First-principles data

Q: What does PBE give for trigonal ordered PdTeSe₀.₅S₀.₅ [P3m1, trigonal] (ordered P3m1 structure with 25% unlike-atom pairs) (remark: doubtful: it includes the strain energy of another functional's geometry)?
A: The energy relative to the P3m1 order with 50% unlike pairs is 27.80 meV/atom.

Q: What does PBE give for trigonal ordered Na₀.₅Li₀.₅S [P3m1, trigonal] (ordered P3m1 structure with 75% unlike-atom pairs)?
A: The energy relative to the P3m1 order with 50% unlike pairs is -16.16 meV/atom.

Task: estimate the PET-OMat-S (machine-learned potential) result for hexagonal ordered Na₀.₅Li₀.₅Se [P6₃/mmc, hexagonal].
Answer: energy relative to the P3m1 order with 50% unlike pairs -10.17 meV/atom